| formula | symmetry | case | functional | defect formation energy [eV] |
|---|---|---|---|---|
| orthorhombic Mg2AgF5 | Cmcm | neutral F vacancy defect (site 3 of 3), 48 atoms per supercell, pure elements as reference | GGA-PBEsol | 4.7 |